Computed values

formula; space group; case; theory; CIELAB a*; color coordinate b*; CIE 1976 a,b chroma; α_sol (flat surface) [%]; visible light transmittance of a film 10 nm thick [%]; spectral bandwidth of optical hyperbolicity [eV]
strontium vanadium oxide Sr₄V₃O₁₀; I4/mmm, tetragonal; wavelength: 633, thickness: 10; r2SCAN+U; -2; -9; 10; 74; 87; 0.75
Ta₄GaTe₄Se₄; F4̄3m, cubic; wavelength: 633, thickness: 10; r2SCAN+rVV10; 4; 0.0; 4; 66; 47; 0.00
calcium lanthanum nitride Ca₂La₃N₄; C2/m, monoclinic; wavelength: 633, thickness: 10; r2SCAN; 0.00; 3; 3; 75; 57; 0.25
strontium yttrium oxide SrY₂O₂; I4/mmm, tetragonal; wavelength: 1550, thickness: 10; PBEsol; 18; 40; 44; 58; 80; 0.10
strontium ruthenium niobium oxide Sr₂RuNbO₆; P2₁/c, monoclinic; wavelength: 633, thickness: 10; r2SCAN; 12; 4; 13; 75; 57; 0.00
Y4SbSe3; I4/mmm; wavelength: 633, thickness: 10; PBEsol; -2; -14; 14; 48; 67; 0.00